DFT results

Calculations on Al2AsP [P-6m2] (3 + 3 superlattice) with LAK yield a DOS near E_F (about ±0.4 eV) of 0.152 states/eV per atom.